Computed values

* regular C-C bond with added O near the interface of SiO2 on the polar faces of 4H-SiC (model 4), 4H-SiC(0001) Si-face/SiO2, interface no. 1, 1.1 Å on the semiconductor side: TASK (remark: one site in one model; shallow levels aren't counted; the passivant doesn't stay bonded at the defect; the defect moves or rebonds away from this site; includes a wider rearrangement of the stack) lowest-formation-energy charge state with the Fermi level at the valence band edge of 4H-SiC 2 e, lowest-formation-energy charge state at the 4H-SiC conduction band minimum 0.00 e